monoclinic hafnium dioxide (P2$_{1}$/c, no. 14), complex formed by nitrogen on the oxygen site and titanium on the hafnium site, charge +2, spin 1/2, on the O site with 3 Hf at a mean 2.08 Å, about C1 symmetry, nucleus: Hf with 6 O at 2.04 to 2.23 Å and 1 N at 2.34 Å, 2.34 Å from the atom with the most spin by HSE06 (remark: hardly checked against measurements for such a metal; the isotropic part lacks core polarization) => ¹⁷⁷Hf A-tensor eigenvalue of smallest magnitude -10.4 MHz, principal component of A(¹⁷⁷Hf) with the second-largest magnitude -10.8 MHz, ¹⁷⁷Hf A-tensor eigenvalue of largest magnitude -12.1 MHz